First-principles data

Task: estimate the DFT-r2SCAN result for La17CrSn6O36 (space group P1, triclinic) (remark: the magnetic order is undecided).
Answer: site magnetic moment (max.) 2.33 μB, volume magnetization μ_0M 0.03 T and energy advantage of parallel spin alignment over the best alternative arrangement 0.0 meV per magnetic atom